Calculated properties

monoclinic C5H8O5Zn [P2_1/c, No. 14] was studied in r²SCAN+rVV10, where its gap slope with pressure equals -31.2 meV/GPa, its calculated gap slope with log volume equals 0.72 eV and its hydrostatic bulk modulus equals 23.2 GPa.
Within r²SCAN+U, BiMn2PaO8 [I-4m2] is found to have a net magnetic moment of 0.00 μB per atom.
Within r2SCAN, tetragonal Ti2TaNb [P4/mmm, No. 123] is found to have an interband ε2 (0.5 eV) of 81, an interband ε2 (0.75 eV) of 61, an interband ε2 (1 eV) of 59, an interband ε2 (1.25 eV) of 29, an interband ε2 (1.5 eV) of 17 and an interband ε2 (2 eV) of 12.
Eu(SeO3)Br [Pnma] was studied in r2SCAN, where its distance to the next valence band of its spin equals 0.00 eV.
Within r²SCAN+rVV10, orthorhombic Ag2InGeSe4 [Pmn2_1, No. 31] is found to have a plasma frequency of 2.78 eV, a rms Fermi velocity of 7.02 ×10⁵ m/s, a resistivity times mean free path of 45.0 ×10⁻¹⁶ Ω m², a lowest plasma frequency of 0.43 eV, a highest plasma frequency of 4.72 eV and a resistivity times mean free path along best axis of 15.6 ×10⁻¹⁶ Ω m².
tetragonal GaNbO4 [I4_1md, No. 109] was studied in r2SCAN, where its electrons per atom (filled shells, Ga 4s) equals 0.5, its band centre from the valence band top (filled shells, Ga 4s) equals -6.22 eV, its electrons per atom (filled shells, Ga 4p) equals 0.7, its band centre from the valence band top (filled shells, Ga 4p) equals -4.17 eV, its electrons per atom (filled shells, Nb 4d) equals 2.4 and its band centre from the valence band top (filled shells, Nb 4d) equals -4.04 eV.
chalcopyrite AgGaSe2 [I-42d] was studied in r2SCAN, where its bulk over shear modulus equals 3.33, its longitudinal sound speed equals 3.79 km/s, its transverse sound speed equals 1.75 km/s, its mean sound speed equals 1.98 km/s, its Debye temperature equals 202 K and its minimum lattice thermal conductivity equals 0.48 W/(m K). In experiments on it, the Debye temperature is 156 K (chalcopyrite).
Ca2CoC [I-42d] was studied in r2SCAN, where its mean Bader basin volume (Ca) equals 19.3 Å³, its mean Bader basin volume (Co) equals 31.2 Å³ and its mean Bader basin volume (C) equals 18.5 Å³.
TaVMoO6 [P-31c] was studied in HSE06, where its calculated band gap equals 0.71 eV.
monoclinic K3Pr2AcS6 [C2/m, No. 12] was studied in r²SCAN+rVV10 shifted to the HSE06 gap, where its refractive index at 589 nm (perpendicular to the ab plane) equals 2.15, its refractive index at 589 nm (along b) equals 2.28 and its refractive index at 589 nm (along a) equals 2.28.
Within HSE06, RbNaOs2O8 [C2/m] is found to have a calculated least direct gap of 1.54 eV.
cubic Cu3SbSe4 [P-43m, No. 215] was studied in r2SCAN, where its unscreened plasma energy of free electrons equals 2.38 eV, its sunlight absorbed by an opaque piece equals 67 %, its daylight through a 10 nm film equals 54 % and its mean interband ε2 from 800 to 2500 nm equals 9.3.
Within r²SCAN+rVV10, rhombohedral RbNaTlSb [R3m, No. 160] is found to have an electron density of states mass of 1.2 m_e, an effective density of conduction states at 300 K of 3.3e+19 per cm³, a distance to the next conduction band of 0.84 eV, a hole mass of 0.65 m_e, a hole density of states mass of 2.3 m_e and an effective density of valence states at 300 K of 8.5e+19 per cm³.
tetragonal Sr2Rh3IrGa4 [P-4m2, No. 115] was studied in r2SCAN, where its shear modulus equals 36.3 GPa, its Young's modulus equals 97.8 GPa, its Poisson ratio equals 0.35, its density equals 8.34 g/cm³, its hydrostatic bulk modulus equals 108 GPa and its universal anisotropy index equals 0.20.
Within r²SCAN+rVV10, triclinic C11H12CoN2O4 [P-1, No. 2] is found to have a formation energy of -0.34 eV per atom.
Within r²SCAN+rVV10, Ba2NiPt [R3m] is found to have a permittivity at 633 nm (ε1) of 1.5 and a permittivity at 633 nm (ε2) of 12.